DFT results

compound	symmetry	case	functional	result
CdZnGe2P4	I-4	C on P's site	the study of a defect (r2SCAN, against HSE06's band edges)	formation energy of the defect with the Fermi level at mid-gap, under growth conditions that favour it 2.11 eV; defect formation energy E_f (most stable site, EF at mid-gap, growth conditions favoring the defect) 2.11 eV
zincblende cadmium selenide	-	As_i	the study of a defect (r2SCAN, against HSE06's band edges)	formation energy of the defect with the Fermi level at mid-gap, under growth conditions that favour it 2.72 eV; formation energy of the interstitial with the Fermi level at midgap, referenced to the pure element 2.72 eV
tetragonal PZT 75/25	I4mm	O_Zr	the study of a defect (r2SCAN, against HSE06's band edges)	formation energy of the defect with the Fermi level at mid-gap, under growth conditions that favour it 4.31 eV
monoclinic Be2Sn2AsP3	C2	Li_i	the study of a defect (r2SCAN, against HSE06's band edges)	formation energy of the defect with the Fermi level at mid-gap, under growth conditions that favour it 0.91 eV; formation energy of the interstitial with the Fermi level at midgap, referenced to the pure element -0.18 eV
monoclinic Sn3S4	C2/m	Cd_i	the study of a defect (r2SCAN+rVV10, against HSE06's band edges)	formation energy of the defect with the Fermi level at mid-gap, under growth conditions that favour it -0.17 eV; formation energy of the interstitial with the Fermi level at midgap, referenced to the pure element -1.22 eV
Cd4BeTe5	I-4	As on Te's site	the study of a defect (r2SCAN+rVV10, against HSE06's band edges, with one trapped carrier's self-interaction removed)	formation energy of the defect with the Fermi level at mid-gap, under growth conditions that favour it 0.38 eV; defect formation energy E_f (most stable site, EF at mid-gap, growth conditions favoring the defect) 0.38 eV
tetragonal HfZr3O8	I-42m	O_i	the study of a defect (r2SCAN, against HSE06's band edges)	formation energy of the defect with the Fermi level at mid-gap, under growth conditions that favour it 1.66 eV; formation energy of the interstitial with the Fermi level at midgap, referenced to the pure element 0.56 eV
monoclinic Zn2Sn2Sb3As	C2	Ga_Sn	the study of a defect (r2SCAN+rVV10, against HSE06's band edges)	formation energy of the defect with the Fermi level at mid-gap, under growth conditions that favour it 0.06 eV; defect formation energy E_f (most stable site, EF at mid-gap, growth conditions favoring the defect) 0.06 eV
rhombohedral ZnIn2SnO6	R3	Co_Sn	the study of a defect (r2SCAN, against HSE06's band edges)	formation energy of the defect with the Fermi level at mid-gap, under growth conditions that favour it 1.46 eV
Zn2SnSiP4	I-4	Al on Si's site	the study of a defect (r2SCAN, against HSE06's band edges)	formation energy of the defect with the Fermi level at mid-gap, under growth conditions that favour it -0.02 eV; defect formation energy E_f (most stable site, EF at mid-gap, growth conditions favoring the defect) -0.02 eV
rhombohedral Sc3RhO6	R-3	Ir_Rh	the study of a defect (r2SCAN, against HSE06's band edges)	formation energy of the defect with the Fermi level at mid-gap, under growth conditions that favour it 0.82 eV; defect formation energy E_f (most stable site, EF at mid-gap, growth conditions favoring the defect) 0.82 eV
LaAsTe	Pnma	interstitial Cl	the study of a defect (r2SCAN, against HSE06's band edges)	formation energy of the defect with the Fermi level at mid-gap, under growth conditions that favour it 2.91 eV; formation energy of interstitial Cl at mid-gap, referenced to elemental Cl 0.48 eV
monoclinic TiGeTe6	C2/m	Li_i	the study of a defect (r2SCAN+rVV10, against HSE06's band edges)	formation energy of the defect with the Fermi level at mid-gap, under growth conditions that favour it 0.50 eV; formation energy of the interstitial with the Fermi level at midgap, referenced to the pure element -1.25 eV
Dy2O3	P-3m1	interstitial Cu	the study of a defect (r2SCAN, against HSE06's band edges)	formation energy of the defect with the Fermi level at mid-gap, under growth conditions that favour it 3.48 eV; formation energy of the interstitial with the Fermi level at midgap, referenced to the pure element 3.48 eV
tetragonal Cd2TeSe	P-4m2	Sn_Se	the study of a defect (r2SCAN+rVV10, against HSE06's band edges)	formation energy of the defect with the Fermi level at mid-gap, under growth conditions that favour it 1.70 eV
tetragonal Y3Si6N11	P4bm	Cl_i	the study of a defect (r2SCAN, against HSE06's band edges, with one trapped carrier's self-interaction removed)	formation energy of the defect with the Fermi level at mid-gap, under growth conditions that favour it 2.98 eV; formation energy of the interstitial with the Fermi level at midgap, referenced to the pure element 0.54 eV